First-principles data

initially clean Ru(0001) surface with O at a coverage of 4.0 × 10¹⁴ cm⁻², recoil ejection of Ru from the surface, out-of-plane outward kick to Ru, surface bonds 9 Ru-Ru and 1 Ru-O, 1.13 Å below the highest atom, 0.76 nm² cell, T 0 K; r²SCAN molecular dynamics (remark: not checked against measurements); estimated final outward KE of ejected Ru following a recoil of 9.804 eV: 0.49 eV; estimated final outward KE of ejected Ru following a recoil of 12.45 eV: 3.21 eV
amorphous gallium-zinc oxide (1:1 Ga:Zn), O atom (bonded to 4 Zn; 3.10 Å from the defect) at an O vacancy holding one H (charge -1; as H on metal; the missing O was bonded to 1 Ga and 3 Zn; nearest metals Ga at 1.8 Å, Zn at 2.6 Å, Zn at 2.6 Å, Zn at 2.7 Å and Ga at 2.8 Å); LAK on r²SCAN geometries (remark: such values missed their lab check; a learned potential made the glass; metals trap two of the electrons; includes a lasting rearrangement of the glass; the sign means little, as η is near 1); C_Q(¹⁷O): 1.84 MHz